Simulation summary

When UCo₂Ge₂ (I4/mmm) is calculated with r2SCAN meta-GGA, the formation energy per atom is -0.4 eV/atom. We ran r²SCAN+rVV10 on the (0001) surface plane of Ir₄Cd₂B₃ (P3̄m1) and found that its electron work function is 3.9 eV. We ran r2SCAN meta-GGA on helium in an interstitial position in Ti₃Nb₂Ge₃ (Cm) and found that its binding energy of an extra helium atom to the host lattice is -1.83 eV, its excess volume of the cell with one added He atom over the pristine cell is 3.9 Å3 and its ΔM_tot of the cell on adding one He atom is 0.00 Bohr magnetons. When LaPt4In (F-43m) is calculated with r²SCAN+rVV10, the mean atomic volume is 19 A^3/atom. When GaP (dopant: Cd, dopant density: 1×10¹⁵/cm³, applied strain: +0.5%) is calculated with VASP (r²SCAN), the dopant ionization energy is 66.1 meV, the rms radial extent is 1.82 nm and the carrier freeze-out point is 110 K. We ran HSE06 hybrid DFT on CsYMgSe₃ (Cmcm) and found that its calculated direct band gap is 3.44 eV. We ran VASP (PBE+U) on the carbon–silicon complex in Al₂₇Ga₉N₃₆ and found that its trap energy measured from the top of the valence band is 0.7632 eV, its hole capture barrier is 0.0468 eV, its temperature of the DLTS peak is 387 K and its radiative electron capture coefficient is 3.09 10⁻¹³ cm³/s. When ThPd₂Ge₂ (I4/mmm) is calculated with r2SCAN meta-GGA, the ρ is 10.35 g/cc, the signed distance to the hull of all other phases (positive above) is -52 meV atom⁻¹, the cohesive energy is 5.21 eV/atom and the Fermi-level density of states is 0.41 per eV per atom. We ran r2SCAN meta-GGA on WIr₂ (Cmcm) and found that its mean atomic volume is 15 A^3/atom. We ran HSE06 hybrid DFT on Au₃VTe₄ (P4̄3m) and found that its calculated direct band gap is 1.23 eV. We ran r²SCAN+rVV10 on TlSbO₃ (P3̄1m) and found that its magnetization M is 0.0 μ_B/atom. When Tb₃CuSnS₇ (P6₃) is calculated with HSE06 hybrid DFT (remark: 4f levels left out), the calculated direct band gap is 2.56 eV.